Calculated properties

At the RPBE level, the (112) surface of ThNiSi (space group I41md) shows a RPBE adsorption energy of H of -0.71 eV, a RPBE adsorption energy of S of -2.57 eV and a ΔE_H* − ΔE_S* (RPBE) of 1.86 eV.